Computed values

With r2SCAN+rVV10, we obtain for a supported 3-atom Zn cluster on hydroxylated m-HfO₂(1̄11) bearing 2.3 terminal and 2.3 bridging OH groups per square nanometre (most stable horizontal arrangement) a shortest Zn-Zn distance within the cluster of 2.54 Å, a shortest distance to a surface O atom of 2.16 Å, a net Bader charge on the cluster of 0.26 e, a net Hirshfeld spin moment on the cluster of 0.0 μB and an adhesion energy against the free cluster frozen in this shape (positive if bound) of 1.45 eV.
Calculations on a 3-atom Zn cluster on Co(0001) (lowest heaped or upright form) with RPBE yield a shortest Zn-Zn distance within the cluster of 2.57 Å, a shortest distance to a surface Co atom of 2.52 Å, a net Bader charge on the cluster of 0.28 e, a net Hirshfeld spin moment on the cluster of 0.0 μB and an adhesion energy against the free cluster frozen in this shape (positive if bound) of 1.53 eV.